First-principles data

Crystal  Space group  System  Functional  Remark  Work function φ [eV]  measured
ruthenium metal(30-34) slab  P6_3/mmc, hexagonal  unreconstructed, terrace ending in a close pair of planes, vicinal to (10-11), lowest-energy edge termination in PBEsol, whose least coordinated atom is Ru with 7 neighbours  RPBE on rescaled PBEsol geometries  not checked against measurements  4.6  Ru (hcp, P63/mmc): work function 4.52 eV (photoelectric)
Pd2Si  P-62m  (10-11) surface, outer planes as cut: Pd/Pd/Pd/Si at depths of 0.0/0.3/0.8/1.0 Å  optB88-vdW//rev-vdW-DF2  not checked against measurements  4.8  Pd2Si (P-62m): work function 5.1 eV (approximate mid-value of reported values)
platinum silicide(110) slab  Pnma, orthorhombic  outer planes as cut: Pt2/Si/Si/Pt at depths of 0.0/0.6/1.0/1.5 Å, axes: 5.7 × 3.6 × 6.0 Å  RPBE//rev-vdW-DF2  not checked against measurements  4.8  PtSi (Pnma): work function 4.97 eV
vanadium disilicide(10-13) slab  P6_222, hexagonal  outer planes as cut: Si2/V/Si2/Si at depths of 0.0/0.3/0.6/0.9 Å  rev-vdW-DF2  not checked against measurements  4.6  VSi2 (P6222): work function 3.2 eV (298 K)
nickel monosilicide(201) slab  Pnma, orthorhombic  outer planes as cut: Ni/Si/Ni/Si at depths of 0.0/0.1/0.3/0.6 Å, axes: 5.2 × 3.4 × 5.6 Å  optB88-vdW//rev-vdW-DF2  not checked against measurements  5.1  NiSi (Pnma): work function 4.82 eV
RhSi  Pnma  (102) surface, outer planes as cut: Rh/Si/RhSi/Si at depths of 0.0/0.1/0.5/0.8 Å, axes: 5.6 × 3.1 × 6.4 Å  r²SCAN+rVV10//rev-vdW-DF2  not checked against measurements  4.9  -
tantalum disilicide(10-10) slab  P6_422, hexagonal  outer planes as cut: Si/Ta2/Si/Si2 at depths of 0.0/0.8/1.5/2.2 Å  rev-vdW-DF2  not checked against measurements  4.6  TaSi2 (P6222): work function 4.71 eV (298 K)
Cu(100) with Mg in a quarter of its top layer  -  -  RPBE  the added element's arrangement is assumed  3.8  -
scandium monosilicide(010) slab  Cmcm, orthorhombic  outer planes as cut: Si/Sc/Sc/Si at depths of 0.0/0.6/2.8/3.3 Å, axes: 4.0 × 9.9 × 3.7 Å  rev-vdW-DF2  not checked against measurements  4.9  -
nickel monoaluminide  Pm-3m, cubic  crystal surface cut parallel to the (5 -1 1) plane, unreconstructed, vicinal to Al-ended (100), second lowest-energy edge termination in PBEsol at midway chemical potentials, whose least coordinated atom is Al with 6 neighbours, stoichiometric  PBEsol  not checked against measurements  4.0  -
metallic rhodium(112) slab  Fm-3m, cubic  unreconstructed, vicinal to (111)  LDA on rescaled PBEsol geometries  not checked against measurements  5.2  Rh (Fm-3m): work function 4.68 eV (thermionic emission)
molybdenum(322) slab  Im-3m, cubic  unreconstructed, vicinal to (211)  r²SCAN+rVV10 on rescaled PBEsol geometries  not checked against measurements  4.1  Mo (Im-3m): work function 4.5 eV (polycrystal, Kelvin probe)